First-principles data

crystal  case  functional  remark  minimum Γ-point optical phonon wavenumber (40-atom cell, without LO/TO splitting) [cm⁻¹]  highest Γ-point optical phonon frequency (40-atom cell, without LO-TO splitting) [cm⁻¹]
perovskite-type SrHfO3 co-doped on the Sr sublattice with 1 Bi and 1 Na per 8 formula units  energetically preferred among sampled configurations, mechanically free, P1 structure  DFT-PBEsol  not checked against measurements; functionals give different space groups  27  808